Calculated properties

Be2SnSiAs4(110) surface (space group I-4, No. 82), terminated by BeSnAs2 over As, from the bulk band edges; DFT (r2SCAN); ionization potential: 5.09 eV